First-principles data

InGaZnO₄ in the amorphous state, O atom (of a hydroxyl; neighbours Zn at 1.97 Å (which has 4 O), Zn at 2.05 Å (5 O); H at 0.965 Å; 0.96 Å from the defect) at interstitial H (charge -1; as a hydroxyl; nearest metals Zn at 2.3 Å, Zn at 2.5 Å, Ga at 2.6 Å, Zn at 2.6 Å and Ga at 2.7 Å); LAK ΔSCF on r2SCAN geometries (remark: a learned potential made the glass; metals trap two of the electrons, and in HSE06 such forms are almost never as stable as charge +1; without the cell's charged background, about 0.2 eV higher per unit of positive charge); core-level O 1s binding-energy shift (relative to its element's mean in the defect-free film): 0.46 eV
hydroxylated α-cristobalite SiO₂(101) (4.9 OH/nm², single silanols), etch step (*O)3HfF + HF(g) → (*O)2HfF2···*OH (HF adding across the Hf-O back bond; Hf in place of the reacting Si atom), 1.63 nm² cell; transition-state theory on RPBE//r2SCAN+rVV10 (remark: r2SCAN+rVV10 missed its lab check on barriers; a lower path may exist); log10 of the rate of crossing the barrier in s⁻¹ (from the gas at 1 Torr, per free site, 600 °C): 2.6; log10 of the rate constant of crossing the barrier in s⁻¹ (from the adsorbed state, 25 °C): 7.5; log10 of the rate constant of crossing the barrier in s⁻¹ (from the adsorbed state, 250 °C): 9.9; log10 of the rate constant of crossing the barrier in s⁻¹ (from the adsorbed state, 600 °C): 11.2